First-principles data

1. HgWN2 (space group P63/mmc): PET-OMAD-S (machine-learned potential) (remark: without LO-TO splitting) ω_max(Γ) 646 cm^-1
2. MgSiO3 (space group R3c), at 6 GPa: revTPSS theoretical Eg (direct) 5.974 eV; vs measured: MgSiO3 (enstatite, Pbca) at ambient pressure: band gap 8.8 eV (300 K, normal-incidence specular reflectance)
3. BaFeSO (space group #11): DFT (PBEsol) (remark: doubtful: it relaxed to a cell whose proportions differ from the given one's by over 8%) formation energy per atom -1.63 eV per atom
4. Ga2AlAs3 (space group I-4m2), +2% biaxial strain in the (001) plane, other dimensions held: DFT (r2SCAN) mean nearest-neighbor separation 2.486 Å, minimum distance from As to its nearest neighbors 2.485 Å, longest As bond length in the first coordination shell 2.492 Å